DFT results

calcium zinc platinum fluoride (CaZnPt2F12) in P-1, No. 2; GGA-PBE; ρ_calc 5.182 g/cc; mean nearest-neighbor separation 1.984 Å; lattice parameter a 5.261 Å; b lattice parameter 5.614 Å; c 9.306 Å; average distance from the Ca site to its 6 nearest neighbors 2.274 Å
GeSb2SeTe3, 2D slab; revPBE (remark: doubtful); electron affinity (EA) 4.99 eV
rock-salt TiN in Fm-3m, on the lattice of GaN; r²SCAN; average DOS within approximately ±0.2 eV of the Fermi level 0.401 states/eV per atom; average electron speed at the Fermi level 7.384 10⁵ m/s; GH 204.9 GPa; E_VRH 503.6 GPa; elastic constant C11 643.3 GPa; elastic constant C12 142.3 GPa [experiment: unstrained TiN (Fm-3m): shear modulus 173 GPa (Brillouin scattering), Young's modulus 450 GPa (298 K); unstrained TiN (cubic, Fm-3m): C11 631 GPa, C12 165 GPa]
manganese zinc telluride (MnZnTe2) in Cm, No. 8; GGA-PBEsol; net spin moment 0.00 μ_B/atom
hafnium titanium carbide (HfTi2C3) in I4/mmm, No. 139; MACE-MPA-0 (machine-learned potential); heat of formation -0.88 eV atom⁻¹
HfTeF2 in P4/mmm; PET-MAD-S 1.6 (machine-learned potential); GH 38.82 GPa; E_VRH 100.5 GPa; elastic constant C11 219.6 GPa; elastic constant C12 11.87 GPa; elastic constant C13 -3.39 GPa; elastic constant C33 286.9 GPa
HfZrS2Se2 in Pm, No. 6, +0.8% strain applied along the [010] axis; GW (G₀W₀@PBE); calculated Eg (direct) 1.260 eV
CSi5 in P3m1, No. 156; LDA; average DOS within approximately ±0.2 eV of the Fermi level 0.125 states/eV per atom
TiVGe2Si2 in C2; revPBE; average DOS within approximately ±0.2 eV of the Fermi level 0.352 states/eV per atom
rubidium vanadium oxide (RbV2O5) in Pmmn, No. 59; r²SCAN; heat of formation -2.61 eV atom⁻¹
Ta2SiGe in Pmmm, No. 47, pressurized to 6 GPa; GGA-PBE; V/N 15.9 Å³ per atom
TiO2-B, ε_biax = -3% in the (001) plane; LDA; energy relative to the unstrained structure 26.52 meV per atom; mean biaxial stress (tension positive) -12.13 GPa